Simulation summary

trigonal Ag$_2$BaS$_2$ (P$\bar{3}$m1), silver vacancy (V$_{\mathrm{Ag}}$)
functional: r2SCAN with HSE06 band edges
(0/−) acceptor level above the valence band: 0.04 eV
(0/−) acceptor level below the conduction band: 1.92 eV

Cu$_2$ZnGe$_{0.625}$Sn$_{0.375}$S$_4$ (I$\bar{4}$2m), randomly substituted solid solution
functional: HSE06
calculated band gap: 1.44 eV